Simulation summary

SCAN predicts that KScHf2O6 [Amm2, #38] has an orientationally averaged effective hole mass (harmonic average) of 1.762 m₀.
PET-OMAD-S (machine-learned potential) gives ordered W0.5Mo0.5Ru3 [P-6m2, #187] (uniaxially strained by -0.75% along [1-100]) an average volume per atom of 14 Å3/atom.
PBE+D3(BJ) predicts that Mg2PTe2 [P63/mmc] has a mass density of 4.806 g/cm^3, an average nearest-neighbor distance of 2.767 angstrom, a cell length a of 3.843 angstrom, a lattice parameter c of 18.09 angstrom and an average P-site bond length (6 nearest neighbors) of 2.631 angstrom.
DFT-PBE gives Ba2ZrTiO6 [P4/mmm, #123] (uniaxially strained by -2% along [110]) an average transverse strain of 0.491 %.
rigid-ion Morse (force field) gives Mg3ZnO4 [Cmmm] (-0.8% uniaxial strain along [010]) (remark: without LO-TO splitting) a top zone-centre optical mode of 708 1/cm.
DFT (r2SCAN) gives Ti2SnO6 [C222, #21] a formation energy of -2.6 eV/atom.
DFT-PBEsol gives Ta2CoNiSi2 [R3m, #160] (applied [11-20]–[1-100] shear of +3.38%) an electronic density of states near the Fermi level (within about 0.2 eV) of 0.509 states/eV per atom, an E_strained − E_unstrained of 5.269 meV atom⁻¹ and a τ of 3.432 GPa.
hybrid DFT (HSE06) gives thortveitite-type cadmium pyrovanadate a theoretical energy band gap of 3.9 eV.
DFT-PBE predicts that Tl5AgSe3 [P-62m, #189] has a mass density of 7.684 g/cm^3, an average nearest-neighbor distance of 2.964 angstrom, a cell length a of 8.839 angstrom and an average Tl-site bond length (first coordination sphere) of 3.309 angstrom.
DFT-PBEsol gives NaLiFe2F6 [Amm2] a cell length a of 7.400 angstrom, a cell parameter along the b axis of 2.833 angstrom, a lattice parameter c of 10.18 angstrom, a mass density of 3.979 g/cm^3, an average nearest-neighbor distance of 2.072 angstrom and a shortest F–neighbor distance in the first coordination shell of 2.024 angstrom.
PET-MAD-S 1.6 (machine-learned potential) gives ordered Ta0.25Nb0.75C [Cmmm, #65] a VRH shear modulus G of 120.6 GPa and a Hill-averaged Young's modulus of 306.0 GPa.
DFT-PBE gives ordered Hf0.75Ti0.25O2 [I-42m, #121] an effective mass of electrons of 2.94 m₀.
DFT-PBEsol gives Nb4C3N [Pm-3m, #221] a VRH shear modulus G of 208.6 GPa, a Hill-averaged Young's modulus of 515.5 GPa, an elastic stiffness c11 of 726.1 GPa, an elastic stiffness c12 of 124.8 GPa and an elastic stiffness c44 of 162.7 GPa.
DFT (r2SCAN) gives RbSrCrO3 [Cmce, #64] a largest single-site spin moment (m_max) of 2.680 μB.
DFT (r2SCAN) predicts that Fe2CoPt [Amm2] has an electronic density of states near the Fermi level (within about 0.4 eV) of 0.801 states/eV per atom, a spin polarization near EF of -67.70 % and a largest single-site spin moment (m_max) of 3.160 μB.
DFT (LDA) predicts that BePbSTe [R3m] has a formation energy of -0.5 eV/atom.
DFT-PBEsol gives chalcopyrite copper indium selenide (+0.8% isotropic strain within the (100) plane) an E_strained − E_unstrained of 0.486 meV atom⁻¹ and a mean biaxial stress (tension positive) of 0.481 GPa.
DFT-PBEsol predicts that marcasite-type RuSb2 [Pnnm] has a min. optical phonon freq. at Γ (imag. as negative) of 88.14 1/cm.
DFT-PBE gives NbAl [P4/mmm, #123] an electronic density of states near the Fermi level (within about 0.2 eV) of 0.501 states/eV per atom and an average Fermi velocity of 5.056 10⁵ m/s.
DFT (LDA) predicts that Hf3SSe5 [P3m1, #156] (remark: doubtful: the gap is so narrow that the bands may be inverted) has an orientationally averaged effective hole mass (harmonic average) of 0.243 m₀.
DFT-PBEsol gives HgFeAl4Se8 [F-43m] a cell length a of 10.68 angstrom, a mass density of 5.432 g/cm^3 and an average nearest-neighbor distance of 2.508 angstrom.
DFT (r2SCAN) predicts that BST 50/50 (BaSrTi2O6) [P4mm, #99] has an orientationally averaged effective hole mass (harmonic average) of 1.196 m₀.
PET-OMat-S (machine-learned potential) predicts that Pt2P [Fm-3m] has a min. optical phonon freq. at Γ (imag. as negative) of 117.9 1/cm.
r2SCAN+rVV10 predicts that ordered MoS1.5Se0.5 [Pmm2, #25] (remark: doubtful: it includes the strain energy of another functional's geometry) has a formation energy of -1.0 eV/atom.
DFT-PBEsol gives rhombohedral elemental antimony [R-3m, #166] (uniaxially strained by -1% along [11-20]) a cell length a of 4.313 angstrom, a lattice parameter c of 11.05 angstrom, a mass density of 6.862 g/cm^3, an average nearest-neighbor distance of 2.913 angstrom, a shortest Sb–neighbor distance in the first coordination shell of 2.913 angstrom and a longest Sb bond length in the first coordination shell of 3.286 angstrom. In experiments on unstrained Sb (R-3m), the density is 6.69 g/cm³ (300 K). In experiments on unstrained Sb (rhombohedral, R-3m), a = 4.307, c = 11.273 Å (hexagonal axes).
PET-OMat-S (machine-learned potential) gives GaBP2 [P3m1] a bulk modulus B of 102 GPa.
DFT-PBEsol gives W2Nb2Si3Ge [Pmm2] a mass density of 9.631 g/cm^3, an average nearest-neighbor distance of 2.566 angstrom, a cell length a of 2.968 angstrom, a cell parameter along the b axis of 7.679 angstrom, a lattice parameter c of 5.375 angstrom and an average Nb-site bond length (12 nearest neighbors) of 2.839 angstrom.
DFT-PBEsol gives SnHfS3 [Pnma, #62] (ε = -3% along [010], all other strain components zero) an average nearest-neighbor distance of 2.530 angstrom, a shortest Hf–neighbor distance in the first coordination shell of 2.504 angstrom and a longest Hf bond length in the first coordination shell of 2.546 angstrom.
DFT (LDA) predicts that an isolated sheet of ordered Sn0.5Ge0.5Te (under an in-plane biaxial strain of +1%) (remark: doubtful) has an effective mass of electrons of 0.12 m₀.
DFT-PBEsol predicts that Hf2Nb3 [Fmmm, #69] (-0.75% isotropic strain within the (100) plane) has an electronic density of states near the Fermi level (within about 0.2 eV) of 1.482 states/eV per atom, an E_strained − E_unstrained of 0.786 meV atom⁻¹ and a mean biaxial stress (tension positive) of -0.952 GPa.
BLYP gives Lu2CuGa8 [P4/mmm, #123] (remark: without LO-TO splitting) a top zone-centre optical mode of 201 1/cm.
DFT (r2SCAN) gives HfZr2TiSi4 [Pm] (-3% biaxial strain in the (001) plane) (remark: doubtful: the average over energy may be far from the value at the Fermi level itself, and can even change the other way) an electronic density of states near the Fermi level (within about 0.4 eV) of 0.295 states/eV per atom.